Computed values

compound & symmetry & method & density [g/cm^3] & formation energy ΔE_cp relative to the most competing phases [meV per atom] & cohesive energy E_c [eV atom⁻¹] \\
\hline
triclinic ScAlSiO5 & #2 & r²SCAN+rVV10 & 3.62 & 48 & 6.78 \\